Simulation summary

Fe1 La2 Ru1 Si4 (Amm2) by DFT-r2SCAN => net moment 0.00 μB per atom
Ga3O3N (P1) by DFT-r2SCAN => energy of formation -1.60 eV per atom
Co2 Cr1 Ga1 (P4/mmm) by DFT-r2SCAN => energy of formation -0.03 eV per atom
Ag4 In5 La2 (Immm) by DFT-r2SCAN => states at the Fermi level 0.39 per eV per atom
K7Ag3O8 (P1) by r2SCAN shifted to the HSE06 gap => refractive index at 589 nm (at 46° from a) 1.68, refractive index at 589 nm (at 27° from b) 2.12, refractive index at 589 nm (at 44° from a) 2.33
C3 N4 O1 Zr8 (R-3m) by DFT-r2SCAN => nearest neighbours (Zr–N) 2.26 Å, nearest neighbours (Zr–C) 2.30 Å, nearest neighbours (Zr–O) 2.37 Å
Cu2 F9 Li1 Rb3 (P-3m1) by DFT-r2SCAN => electrons per atom (filled shells, Rb 4p) 6.0, band centre from the valence band top (filled shells, Rb 4p) -8.02 eV, electrons per atom (filled shells, Cu 3d) 8.9, band centre from the valence band top (filled shells, Cu 3d) -3.28 eV, electrons per atom (filled shells, F 2p) 5.7, band centre from the valence band top (filled shells, F 2p) -3.06 eV
Co1 Cu3 O6 (Cmmm) by r2SCAN+U => elastic constant (C44) 46.1 GPa, elastic constant (C55) 54.9 GPa, elastic constant (C66) 79.3 GPa
C₈H₁₄N₂O₇S₂ (P2/c) by r2SCAN+rVV10 shifted to the HSE06 gap => onset of direct absorption at 1 per μm 4.92 eV, calculated onset above band gap 0.00 eV, onset of direct absorption at 10 per μm 4.93 eV, direct absorption at 589 nm 0.00 per μm, efficiency of an ideal solar cell 0.5 μm thick by direct absorption 0.0 %
Ag3 F8 (P2₁/c) by DFT-r2SCAN => electrons per atom (filled shells, Ag 4d) 9.0, band centre from the valence band top (filled shells, Ag 4d) -2.97 eV, electrons per atom (filled shells, F 2p) 5.6, band centre from the valence band top (filled shells, F 2p) -2.80 eV
Ca3 N6 U1 Y2 (C2/m) by DFT-r2SCAN => mean electron mass 4.20 electron masses
C₉H₁₄CdKN₃O₁₀ (P-1) by r2SCAN+rVV10 => electrons per atom (filled shells, K 3p) 6.0, band centre from the valence band top (filled shells, K 3p) -10.60 eV, electrons per atom (filled shells, Cd 4d) 10, band centre from the valence band top (filled shells, Cd 4d) -5.94 eV, electrons per atom (filled shells, C 2p) 2.3, band centre from the valence band top (filled shells, C 2p) -5.19 eV